First-principles data

r²SCAN run on Ti₂Co₃Pt₃ (Pmmm), (111)-oriented surface finished: work function φ = 4.49 eV
r²SCAN run on Fe8Co2Cu (C2/m), (40-1) surface finished: work function φ = 4.03 eV
r²SCAN run on CsCrN2 (Fd-3m), (111) surface finished: work function φ = 1.86 eV
r²SCAN run on Mn₂Co₃Al (P3̄m1), (011̄2)-oriented surface finished: work function φ = 3.95 eV
r²SCAN run on Fe₈Co₂Ga (C2/m), (001)-oriented surface finished: work function φ = 4.01 eV
r2SCAN+rVV10 run on TaNi₂Te₂ (Pnma), (001)-oriented surface, without spin polarization finished: work function φ = 4.46 eV
r²SCAN run on La₆Ir₂O (P2₁/c), (100)-oriented surface finished: work function φ = 2.66 eV
r²SCAN run on MnFeGa₂ (P4/mmm), (110)-oriented surface finished: work function φ = 4.48 eV